Calculated properties

1. (110) Y<sub>4</sub>RuNi<sub>3</sub> surface in P4/mmm, tetragonal, 7.1 Å thick layer: SOGGA calculated band-gap energy 0.00 eV
2. MoCr<sub>8</sub> in I4/mmm, tetragonal: PBEsol calculated band-gap energy 0.00 eV
3. Ni2As in Fm-3m, (111) surface, 15.6 Å film: HSEsol calculated band-gap energy 0.00 eV
4. (001) MnNiP surface in P4/nmm, tetragonal, 11.6 Å thick layer: PBEsol calculated band-gap energy 0.00 eV
5. SrTl<sub>3</sub>, (111) film, t ≈ 8 Å, outermost Sr atoms replaced with Ba: HSE06 calculated band-gap energy 0.00 eV
6. (100) RuPtNi<sub>2</sub> surface in I-4m2, tetragonal, 3.6 Å thick layer: HISS calculated band-gap energy 0.00 eV
7. (11-20) CaMg<sub>5</sub>As<sub>4</sub> surface in P-3m1, trigonal, 8.6 Å thick layer: HSE06 calculated band-gap energy 1.52 eV
8. (101) tetragonal triuranium silicide surface, 7.3 Å thick layer: HSE06 calculated band-gap energy 0.00 eV; vs measured: bulk U3Si (I4/mcm): band gap = 0 eV (metallic, no gap)
9. NaScS<sub>2</sub> in R-3m, rhombohedral: HISS calculated band-gap energy 3.25 eV
10. (101) lanthanum tantalate surface in I4<sub>1</sub>/a, tetragonal, 14.6 Å thick layer: r2SCAN calculated band-gap energy 4.72 eV
11. Ba<sub>2</sub>AuSb, (110) film, slab thickness of about 12 Å, indexed in the ordered cell, Sb atoms nearest the surface replaced with Bi: r2SCAN calculated band-gap energy 0.57 eV
12. Sn3Pb5S2Se4Te2 in I4/mmm: HSE06 (remark: doubtful) calculated band-gap energy 0.68 eV